{"compound": "Li-Mn-Ni compound LiMnNi2", "space_group": "Fm-3m, no. 225", "method": "r2SCAN", "mean atomic volume [Å³/atom]": 11.4}
{"compound": "zinc zirconium fluoride ZnZrF6", "space_group": "P-31c, no. 163", "method": "PBE", "density [g/cm³]": 3.75, "decomposition energy ΔEd (compound minus competing phases) [meV atom⁻¹]": 22, "cohesive energy Ec [eV atom⁻¹]": 4.97}
{"compound": "Li4OsIr", "space_group": "P63/mmc", "method": "r2SCAN", "mean atomic volume [Å³/atom]": 14.5}
{"compound": "manganese vanadium fluoride MnVF4", "space_group": "P21/c, no. 14", "method": "r2SCAN+U", "net magnetic moment μ [μB/atom]": 0.00}
{"compound": "EuBi3O4Br4", "space_group": "P4mm, no. 99", "method": "PBEsol", "PBEsol bandgap without the f bands for the valence state in the Hubbard-I approximation [eV]": 1.9}
{"compound": "Y-Fe-Co compound YFeCo", "space_group": "Imma, no. 74", "method": "PBEsol", "mean atomic volume [Å³/atom]": 15.1}
{"compound": "CdGeO3 ilmenite", "method": "PBE", "net magnetic moment μ [μB/atom]": 0.00}
{"compound": "CsAgCdTe2", "space_group": "I-4m2", "method": "r2SCAN+rVV10", "net magnetic moment μ [μB/atom]": 0.00}
{"compound": "Ti3W2O11Cl2", "space_group": "P21, no. 4", "method": "r2SCAN", "density [g/cm³]": 4.70, "decomposition energy ΔEd (compound minus competing phases) [meV atom⁻¹]": 32, "cohesive energy Ec [eV atom⁻¹]": 6.19}
{"compound": "MnVO(PO4)", "space_group": "C2/c, no. 15", "method": "r2SCAN+U", "computed min. direct gap [eV]": 1.58}
{"compound": "copper zinc gallium telluride CuZn2GaTe4", "space_group": "I-42m, no. 121", "method": "r2SCAN", "enthalpy of formation [eV atom⁻¹]": -0.45}
{"compound": "scandium titanium oxide ScTiO3", "space_group": "Cc, no. 9", "method": "r2SCAN+U", "net magnetic moment μ [μB/atom]": 0.00}
{"compound": "SnIF", "space_group": "P4/nmm, no. 129", "method": "r2SCAN", "mean atomic volume [Å³/atom]": 26.7}
{"compound": "Mg2Al2SbSe5", "space_group": "R-3m, no. 166", "method": "r2SCAN+rVV10", "density [g/cm³]": 4.19, "decomposition energy ΔEd (compound minus competing phases) [meV atom⁻¹]": 31, "cohesive energy Ec [eV atom⁻¹]": 3.81}
{"compound": "niobium chromium cobalt antimonide NbCrCo2Sb2", "space_group": "I-42d, no. 122", "method": "PBE", "enthalpy of formation [eV atom⁻¹]": -0.17}
{"compound": "Pd6CuAl", "space_group": "P4/mmm", "method": "r2SCAN", "density [g/cm³]": 10.55, "cohesive energy Ec [eV atom⁻¹]": 4.35, "electronic DOS g(EF) [per eV per atom]": 0.642}
{"compound": "lead tantalum oxide PbTa2O6", "space_group": "P4/mmm, no. 123", "method": "r2SCAN", "computed min. direct gap [eV]": 3.14}
{"compound": "chromium vanadium oxide Cr2V2O7", "space_group": "P-1, no. 2", "method": "r2SCAN+U", "site magnetic moment (max.) [μ_B]": 2.40, "saturation magnetisation μ_0M_s [T]": 0.85, "ferromagnetic stabilization energy relative to the lowest competing magnetic order [meV per magnetic atom]": 4.3}
{"compound": "NbRe2Al", "space_group": "Fm-3m", "system": "no spin", "method": "r2SCAN", "density [g/cm³]": 13.41, "cohesive energy Ec [eV atom⁻¹]": 6.50, "electronic DOS g(EF) [per eV per atom]": 0.73}
{"compound": "cobalt scandium actinium oxide CoScAc2O6", "space_group": "Fm-3m, no. 225", "method": "r2SCAN+U", "shear elastic modulus [GPa]": 114, "modulus of elasticity [GPa]": 285}
{"compound": "Mn3FeSb4", "space_group": "P63/mmc", "method": "r2SCAN", "net magnetic moment μ [μB/atom]": 1.72}
{"compound": "VO(OH)", "space_group": "Pc, no. 7", "method": "r2SCANh", "mean atomic volume [Å³/atom]": 8.2}
{"compound": "Nb(BF4)F4", "space_group": "P2/c", "method": "r2SCAN", "density [g/cm³]": 2.71, "decomposition energy ΔEd (compound minus competing phases) [meV atom⁻¹]": 53, "cohesive energy Ec [eV atom⁻¹]": 5.12}
{"compound": "iron cobalt silicide Fe9Co4Si3", "space_group": "R-3m, no. 166", "method": "r2SCAN", "net magnetic moment μ [μB/atom]": 1.70}